Simulation summary

ωB97M-V/C-PCM//B3LYP-D4 run on aqueous-phase Si-H bond rupture in the silicon model Si(SiH₃)(OH)₂-H by H₃O⁺-driven acid hydrolysis, 3 additional explicit water molecules, 1 M etchant, direct pathway without adduct formation (remark: this method missed its lab check; the change with temperature is unreliable; probably too high, as the hydronium must stay beside the bond) finished: lg(k/s⁻¹) per bond from Eyring theory at 80 °C and c(etchant) = 1 mol/L = -6.2, lg(k/s⁻¹) per bond from Eyring theory at 160 °C and c(etchant) = 1 mol/L = -4.4
r2SCAN meta-GGA run on cubic ordered Ga₀.₈₇₅Al₀.₁₂₅As in F4̄3m, Oᵢ, chemically ordered alloy finished: shortest O–Al bond length, q = 0 = 1.70 Å, shortest O–Al bond length, q = -2 = 1.84 Å
r2SCAN on r2SCAN+rVV10 geometries run on amorphous organosilicate dielectric (SiCOH) containing one -CH3 group per silicon atom (simulated as Si₂₂C₂₂O₃₃H₆₆), reaction Si-CH3 + HBr → Si-Br + CH4 of one molecule with one Si-CH3 bond, at the bond site of the lowest-energy saddle point identified (remark: barely checked against measurements; the glass is a bond-switching model; probably about 0.2 eV too low, to judge by coupled cluster on molecules) finished: Ea (from the molecule's lowest state next to the bond) = 1.32 eV
r2SCAN+rVV10 on rev-vdW-DF2 geometries run on Si(110), with one H on each top Si atom, ordered monolayer of the alkene C12H7F17 (Si-H* + R-CH=CH2 → Si-CH2CH2R*, R = 1H,1H,2H,2H-perfluorodecyl), 3.19 molecules per nm², 2 per cell (remark: not checked against measurements) finished: SAM formation energy per molecule vs the unfunctionalized surface and gas-phase precursor (negative if exothermic) = -2.28 eV
transition-state theory on rev-vdW-DF2//r2SCAN+rVV10 run on InAs (110) surface, otherwise clean, reaction H* + H* → H2(g) (recombinative desorption) at two bonded surface atoms (In-H and As-H), surface cell area 1.57 nm² (remark: r2SCAN+rVV10 missed its lab check on barriers) finished: log10 of the rate constant in s⁻¹ at 400 °C = 4.3, log10 of the rate constant in s⁻¹ at 550 °C = 5.9, log10 of the rate constant in s⁻¹ at 700 °C = 7.0
HSE06 hybrid DFT run on diamond (carbon), V_C-V_C, charge -1, spin 1/2, about Cs symmetry, nucleus: C with 4 C at 1.54 to 1.55 Å, 2.46 Å from the atom with the most spin, mean of 4 alike (remark: may be spin-contaminated) finished: ¹³C hyperfine tensor eigenvalue with the smallest absolute value = 23.8 MHz, A(¹³C) principal value (second largest in magnitude) = 24.2 MHz, principal ¹³C hyperfine coupling constant of largest magnitude = 34.6 MHz, core-polarization contribution to the ¹³C isotropic hyperfine coupling constant = -3.19 MHz
PBEsol on r2SCAN geometries run on TiSi in Pnma, dissolved Au, rich limits set by the pure elements or spontaneous vacancies, ignoring other compounds (remark: not checked against measurements) finished: Q_int (equilibrium, Ti-rich, from the most stable site) = 6.37 eV, Q_int (equilibrium, Si-rich, from the most stable site) = 4.77 eV
harmonic transition-state theory on r2SCAN+rVV10//rev-vdW-DF2 run on SiBr₃CH₃* → SiBr₃* + CH₃* on the Mo/Si-terminated tetragonal MoSi₂(110) surface (remark: the same calculation in rev-vdW-DF2 missed its lab check on barriers) finished: decadic logarithm of the forward rate coefficient in s⁻¹ at 200 °C = -5.6, decadic logarithm of the forward rate coefficient in s⁻¹ at 300 °C = -2.3, decadic logarithm of the forward rate coefficient in s⁻¹ at 400 °C = 0.1, log10 of the reverse reaction rate per site in s⁻¹ at unit coverages and 300 °C = 2.2, log10 of the probability of reaction per surface impingement from the gas at 300 °C = -0.8
r2SCAN meta-GGA run on Si on an Al site at the Al-terminated θ-CuAl₂(001)/N-terminated WC-type TaN(0001) coincidence interface, solute coverage 1 atom per 1.08 nm², 3:15 coincidence cell, 15° rotation, TaN strained 0.1% and -3.7% (remark: this method missed its lab check; an idealized interface, with no sites tried inside the TaN; may depend strongly on the coverage; the conductor would break within itself first; the fracture surfaces are metastable) finished: Rice-Wang ΔW_sep per solute, solute retained on the cleaved CuAl₂ surface (< 0 embrittling) = -0.14 eV, change in work of separation per unit area, solute on the CuAl₂ fracture surface = -0.02 J m⁻²
r2SCAN+rVV10 run on F-terminated α-quartz SiO₂(0001) (9.7 F/nm²), etch step (*O)2SiF2 + HF(g) + H2O(g) → (*O)SiF3 + *OH + H2O(g) (HF breaking the Si-O back bond, with H2O as the proton's relay), 1.44 nm² supercell (remark: this method missed its lab check on barriers; a barrierless path may exist; the saddle may be that of another motion) finished: forward barrier from the adsorbed state = 0.71 eV, E(TS) − E(separated reactants) = -0.16 eV, reverse barrier from the adsorbed products = 0.56 eV
r2SCAN meta-GGA run on tetragonal copper dialuminide in I4/mcm, substitutional-interstitial W-O pair (W on the Al site), modelled in a 96-site supercell of the θ phase finished: W–O separation in the most stable configuration found = 3.59 Å
HSE06 on r2SCAN+rVV10 geometries run on HfO₂ with the monoclinic P21/c structure and dual cation substitution by Al (6.25%) and V (6.25%), fully relaxed, single Hf₂₈Al₂V₂O₆₄ SQS (remark: not checked against measurements) finished: highest occupied level relative to that of the polar Pca2_1 phase, aligned at the anions = 0.11 eV, E_CBM − E_CBM(polar Pca21 phase), aligned at the anions = 0.05 eV